At the r²SCAN+U+rVV10 level, copper(II) selenite (CuSeO3) [No. 11] shows a mean Bader basin volume (Cu) of 11.3 Å³, a mean Bader basin volume (Se) of 14.7 Å³ and a mean Bader basin volume (O) of 14.0 Å³. According to r²SCAN+rVV10, KRaPS4 [Pnma] has a mean Bader basin volume (K) of 22.9 Å³, a mean Bader basin volume (Ra) of 29.7 Å³, a mean Bader basin volume (P) of 10.0 Å³ and a mean Bader basin volume (S) of 33.6 Å³. At the r²SCAN+rVV10 level, YSc4Sb5 [Immm] shows a mean Bader basin volume (Y) of 16.1 Å³, a mean Bader basin volume (Sc) of 12.4 Å³ and a mean Bader basin volume (Sb) of 39.0 Å³. According to r2SCAN, FeCo7Ni2 [P-1] has a mean Bader basin volume (Fe) of 10.4 Å³, a mean Bader basin volume (Co) of 10.8 Å³ and a mean Bader basin volume (Ni) of 11.0 Å³.